DFT results

formula  symmetry  system  functional  remark  result
Sc2 Zn1 Zr1  P4/mmm, tetragonal  neutral scandium-on-zirconium antisite defect, 32-site supercell, all Δμ = 0 relative to the elemental phases  PET-MAD-S 1.6 (machine-learned potential)  -  ΔE_f 0.1 eV
Cu4 La1 Si4 Y1  Cmmm, orthorhombic  -  GGA-PBEsol  -  near-Fermi-level density of states (DOS, window half-width ≈ 0.4 eV) 0.249 states/eV per atom; Voigt–Reuss–Hill shear modulus 77.58 GPa; Young's modulus (Voigt–Reuss–Hill average) 192.5 GPa; max. Γ phonon freq. (computed cell) 426.2 cm-1; E_mix (ref. YCu2Si2 and LaCu2Si2, both I4/mmm) 8.593 meV per atom; ν (Hill average) 0.241
Pd5 Pt4 Zn4  -  slab model of the (110) surface, about 14 Å thick, orientation given in the ordered crystal's axes, with iridium in place of the outermost platinum  HSE  doubtful  E_vac − E_F 4.9 eV
C1 Fe2 Si2 Y2  C2/m, monoclinic  -  OFR2  doubtful: it includes the strain energy of another functional's geometry  E_form -0.7 eV per atom
Hf1 N1 W1  P3m1, trigonal  -  PET-OMat-S (machine-learned potential)  -  mean atomic volume 14 Å^3/atom
La4 S1 Sb1 Se2  Fmmm, orthorhombic  -  N12  doubtful: it includes the strain energy of another functional's geometry  E_mix (ref. La4SbSe3 and La4SbS3, both Pmmm) 8.432 meV per atom
Ge1 Hf1 Na2 Se4  P2/m, monoclinic  neutral germanium-on-hafnium antisite defect, 32-site supercell, all Δμ = 0 relative to the elemental phases  HSE  doubtful: it includes the strain energy of another functional's geometry  ΔE_f 4.7 eV
Ag1 Cl6 Co1 Rb2(10-10) slab  P-3m1, trigonal  5.9 Å slab  GGA-PBEsol  -  EA 4.0 eV
InSn3  -  (0001) film, about 11 Å thick, with Al for the outermost In  HSE12s+SOC  -  E_vac − E_F 4.2 eV
Ge4 Ni1 Pd1 Pt6  Pm, monoclinic  -  LDA  -  near-Fermi-level density of states (DOS, window half-width ≈ 0.4 eV) 0.275 states/eV per atom
ordered W0.5Mo0.5SSe  Pmc2_1, orthorhombic  2D sheet, 1L  r2SCAN+D3(BJ)  -  average electron effective mass 0.40 m_0
β-SrCN2(10-10) slab  -  6.8 Å slab  HISS  -  EA 2.8 eV
Ge1 Si11  R3, rhombohedral  neutral interstitial hydrogen atom, periodic cell with 48 atoms  DD-RSH-CAM  -  computed widest band gap in the vicinity of the Fermi level 0.266 eV; highest spin magnetic moment among all atomic sites 0.027 μB
RhCo  P2/m  (001) surface, 18.9 Å film  LDA  -  E_vac − E_F 5.2 eV
B6 Ca1 W2  Immm, orthorhombic  carbon-for-boron substitution (8-fold site), 1 out of 18  GGA-PBEsol  -  near-Fermi-level density of states (DOS, window half-width ≈ 0.4 eV) 0.242 states/eV per atom
SrLa7  Immm  (100) surface, 9.2 Å film  vdW-DF2  -  computed E_g 0.0 eV